{"formula": "an O vacancy with added N near the interface of amorphous HfO2 on amorphous SiO2", "case": "1.5 Å into the amorphous SiO2 from interface 1", "xc": "TASK", "remark": "one site in one model; shallow levels aren't counted", "stable charge with the Fermi level at the VBM of amorphous HfO2 [e]": 1, "stable charge with the Fermi level at the CBM of amorphous HfO2 [e]": -1}
{"formula": "O_i point defect near the interface of a-HfO₂ on a-Al₂O₃", "case": "0.9 Å into the amorphous HfO2 from interface 1, bonded to 1 Hf + 1 O at charge +2, bonded to 2 Al + 1 Hf at charge -2", "xc": "HISS", "remark": "one site in one model; shallow levels aren't counted; includes a wider rearrangement of the stack; its depth differs with its charge", "stable charge with the Fermi level at the VBM of amorphous HfO2 [e]": 2, "stable charge with the Fermi level at the CBM of amorphous HfO2 [e]": -2}